We ran AMSET without the carriers' screening of phonons (r²SCAN's bands fitted to HSE06's, with spin-orbit coupling) on scheelite strontium tungsten oxide and found that its AMSET electron drift mobility at T = 900 K is 0.0 cm2/V·s, its (S²σ)_max (n-type, T = 900 K, AMSET) is 1.3 μW/(cm K²), its AMSET thermopower at n = 10¹⁹ cm⁻³ and T = 900 K is -608 uV/K, its zT_max (n-type, 900 K, assumed κ_lat) is 0.11, its AMSET electron mobility along the second-best axis at 900 K is 0.0 cm2/V·s and its inverse electron lifetime due to polar phonons in the impurity-free crystal at 900 K is 1300.1 per ps.
We ran DFT-PBEsol on B2 MgAg (Pm-3m) and found that its resistivity ρ at 300 K is 4 μΩ cm. Experimentally, it has a resistivity of 4.873 μΩ cm.
When the (100) surface of TaV3 (Fm-3m) is calculated with DFT (r2SCAN), the γ_surf is 2.5 J m-2.
When L10 CdPd is calculated with r²SCAN+rVV10, the plasma frequency along the a axis is 6.35 eV, the b-axis plasma frequency is 6.35 eV, the plasma frequency along the c axis is 8.69 eV and the free-carrier plasma frequency along the direction where it is highest is 8.69 eV.